Calculated properties

Formula & Space group & Method & Result \\
\hline
TiMnRhSi & #216 & r2SCAN & rate of change of the band gap with pressure -4.4 meV/GPa; theoretical hydrostatic deformation potential of the gap (dE_g/dlnV) 1.04 eV; theoretical volume deformation potential of the minimum direct band gap -1.16 eV; bulk modulus 240 GPa \\
Li2PbGeBr6 & R3 & r2SCAN+rVV10 shifted to the HSE06 gap & refractive index for 589 nm light polarised normal to the c axis 2.26; n_c(589 nm) 2.23 \\
AgAu7Sn2Sb2 & I4/mmm & r2SCAN & volume per atom 22.7 Å^3/atom \\
scheelite-type YCrO4 & - & r2SCAN+U & m* of holes parallel to the (001) plane 4.2 mₑ; hole effective mass along the c axis 42 mₑ \\
AgHgPaBr6 & P-31c & r2SCAN+rVV10 & formation energy from the elements -1.08 eV/atom \\
ordered ScIn0.5Al2.5 & #38 & r2SCAN & volume per atom 18.1 Å^3/atom \\
Ag4P2S7 & #15 & r2SCAN & K/μ 2.37; compressional wave velocity 3.55 km s⁻¹; transverse sound velocity 1.84 km s⁻¹; Debye-averaged speed of sound 2.06 km s⁻¹; T_D 221 K; minimum lattice thermal conductivity 0.52 W m-1 K-1 \\
MgCr2F12 & #2 & r2SCAN+U+rVV10 & conduction-band effective mass 11.00 mₑ \\
Ca4HfNb3N8 & R-3m & r2SCAN & average QTAIM atomic volume of Ca 11.2 Å³; average QTAIM atomic volume of Hf 10.6 Å³; average QTAIM atomic volume of Nb 10.9 Å³; average QTAIM atomic volume of N 13.6 Å³ \\
Nb5Se2S2 & #12 & r2SCAN & absorptive part of the interband relative permittivity at 3 eV 14; absorptive part of the interband relative permittivity at 5 eV 8.0 \\
Ca3Th2UN6 & #12 & r2SCAN & D(E_F) 0.33 per eV per atom \\
Y3ZrCu4 & P4/mmm & r2SCAN & position of the reflectivity dip 410 nm; minimum reflectance of the dip 32 % \\